First-principles data

Task: estimate the PBEsol result for PbFCl-type lanthanum sulfofluoride (under biaxial strain of +0.5% in the (001) plane).
Answer: electron effective mass m* 0.44 mₑ

Task: estimate the WC result for Cs2NaSbBr6 (Fm-3m).
Answer: hole eff. mass (directional harmonic avg.) 1.618 mₑ

Q: What does PBEsol give for InF3 (indium trifluoride) (R-3c) ((0001) biaxial strain, ε∥ = -3%, ε⊥ = 0) (remark: doubtful)?
A: The hole eff. mass (directional harmonic avg.) is 2.995 mₑ.

Q: What does r2SCAN give for tetragonal AISe (uniaxial [001] strain of +2.4%)?
A: The theoretical minimum direct energy gap is 0.386 eV.
Experimentally, unstrained AgInSe2 (chalcopyrite, I-42d) has a band gap of 1.24 eV.

Q: What does r2SCAN give for Pb2Hg2SSe3 (P3m1)?
A: The hole eff. mass (directional harmonic avg.) is 0.300 mₑ.

Task: estimate the PBEsol result for MnFeCo20Pd2 (Amm2).
Answer: mass density 9.573 g/cm3, mean nearest-neighbor separation 2.431 Å, lattice constant a 12.12 Å, b lattice parameter 5.004 Å, unit-cell parameter c 8.596 Å and mean Pd-site bond distance (CN = 12) 2.523 Å

Task: estimate the HSE06+D3 result for Zr3TiS8 (R-3m) (at 4 GPa).
Answer: lattice constant a 7.089 Å, unit-cell parameter c 16.91 Å, mass density 3.914 g/cm3, mean nearest-neighbor separation 2.460 Å, shortest center-to-vertex distance in the Zr coordination polyhedron 2.515 Å and longest Zr–neighbour distance in the first coordination sphere 2.529 Å

Q: What does SOGGA give for Ag12CuIn3 (P4/mmm)?
A: The electronic DOS in a window of about ±0.4 eV centered on the Fermi energy is 0.289 states/eV per atom.